With r²SCAN+rVV10, we obtain for a free-standing (100) film of 6 cation layers cut from polar orthorhombic (Pca21) HfO2 (polar axis c, 1×2 cell, bare, doped with 2 Lu for Hf and 1 O vacancy per 51 Å² cell, dopants in the middle layers) (remark: not checked against measurements; the doped film is only metastable) a site-averaged lutetium effective coordination number of 5.85, a mean lutetium bond length ⟨d⟩ of 2.170 Å, an avg. Lu partial charge (Bader) of 2.09 e, a minimum distance between lutetium atoms of 3.70 Å, a min. V_O–Lu spacing of 2.16 Å and an average bond vector change in regions remote from the dopants of 0.12 Å.